First-principles data

PBEsol run on CsInVCl6 in P312, spins parallel finished: largest local magnetic moment (spin contribution) = 2.458 μ_B
DD-RSH-CAM run on MnTiCl6 in R-3, shear strain of +2.25% between the [11-20] and [0001] directions finished: largest local magnetic moment (spin contribution) = 4.670 μ_B
EV93 run on MnBr2 in C2/m finished: largest local magnetic moment (spin contribution) = 4.460 μ_B; vs measured: MnBr2 (CdI2 type, P-3m1): ordered moment 5 μB (for Mn)
SOGGA11 run on CoGaB2O6 in R-3, spins ferromagnetic finished: largest local magnetic moment (spin contribution) = 3.002 μ_B
r2SCAN run on FeRh2S4 in P-1, lattice parameters set to FeRh2Se4 values finished: largest local magnetic moment (spin contribution) = 3.484 μ_B
HSE06 run on ZrTa2TiO8 in P2/m, at 7.5 GPa finished: largest local magnetic moment (spin contribution) = 0.899 μ_B
MS0 run on Mn6SSeTe4 in P3m1 finished: largest local magnetic moment (spin contribution) = 4.552 μ_B
PBEsol run on SrRuFeO6 in P-31c, biaxial ε∥ = -1.5%, (0001) plane (remark: doubtful) finished: largest local magnetic moment (spin contribution) = 1.727 μ_B, mean in-plane stress σ∥ (positive = tensile) = -3.995 GPa
BEEF-vdW run on CaCrF6 in R-3 finished: largest local magnetic moment (spin contribution) = 1.908 μ_B
PBEsol+U run on BaCaMnO4 in I4mm finished: largest local magnetic moment (spin contribution) = 2.967 μ_B
rev-vdW-DF2 run on H4CrO2I2 in Pmna, at 2.5 GPa finished: largest local magnetic moment (spin contribution) = 3.593 μ_B, optical transition energy (median) = 4.547 eV
HSE06 run on EuOBr in R-3m finished: largest local magnetic moment (spin contribution) = 5.913 μ_B
HISS run on CdGd3O in R-3m, [0001] axis strained uniaxially by -1% finished: largest local magnetic moment (spin contribution) = 7.080 μ_B
HSE06 run on Ti2Si2O7 in C2/m, lattice parameters set to Sc2Si2O7 values finished: largest local magnetic moment (spin contribution) = 0.907 μ_B
HSE12 run on Co3PtN in P-4m2 (remark: not the ground state) finished: largest local magnetic moment (spin contribution) = 2.150 μ_B
r2SCAN+rVV10 run on MnI3 in P63/mcm, udud magnetic order finished: largest local magnetic moment (spin contribution) = 4.045 μ_B, ΔE vs. the calculation with initially parallel spins = 55.69 meV per Mn atom
MS2 run on Sr2RuAlO6 in Fm-3m (remark: not the ground state) finished: largest local magnetic moment (spin contribution) = 1.911 μ_B
r2SCAN run on PuF3 in P63/mmc finished: largest local magnetic moment (spin contribution) = 4.474 μ_B
CAM-B3LYP run on CsVAs2O7 in C2, biaxial ε∥ = +3%, (010) plane finished: largest local magnetic moment (spin contribution) = 1.864 μ_B
HSE06 run on SrMnO3 in R-3c, ferromagnetic finished: largest local magnetic moment (spin contribution) = 2.678 μ_B; vs measured: SrMnO3 (cubic, Pm-3m): ordered moment 2.6 μB (for Mn, 77 K)
HSE06 run on Fe3Co6Ni2Pd4 in Cm, ordered Cm structure with 33% unlike-atom pairs finished: largest local magnetic moment (spin contribution) = 3.295 μ_B
r2SCAN run on CsUCuSe3 in Cmcm finished: largest local magnetic moment (spin contribution) = 2.112 μ_B
PBEsol run on CsMnCl3 in Pm-3m, -3% biaxial strain in the (001) plane finished: largest local magnetic moment (spin contribution) = 4.269 μ_B, magnetocrystalline anisotropy energy (MAE, easy axis positive) = 0.005 meV atom⁻¹, magnetocrystalline anisotropy energy per unit volume (positive values favor an easy axis) = 0.035 MJ/m³, atomic orbital magnetic moment (most magnetic element) = 0.006 μ_B, ΔE vs. the undeformed cell = 11.61 meV atom⁻¹, mean in-plane stress σ∥ (positive = tensile) = -2.548 GPa
GAM run on SbFeO3 in R3c (remark: not the ground state; doubtful) finished: largest local magnetic moment (spin contribution) = 3.990 μ_B